Computed values

Q: What does rev-vdW-DF2 give for the AlI₃ adsorbate on the NiAl(110) slab with mixed Al–Ni termination and a pre-existing Cl adlayer of 7.5 atoms/nm² (0.94 nm² cell) (remark: it may split as it lands)?
A: The shortest adsorbate-to-substrate I–Ni bond distance is 2.75 Å, the shortest adsorbate-to-substrate I–Al bond distance is 3.25 Å and the longest Al-I bond length in the adsorbate is 2.67 Å.